First-principles data

As measured, unstrained SiC (wurtzite, P63mc) has a refractive index of 2.648 (at 589.5 nm). When SiC (space group P42/mnm) (+0.8% biaxial strain in the (001) plane) is calculated with HSE06+BSE, the RI at 589 nm (incl. excitons) is 2.680.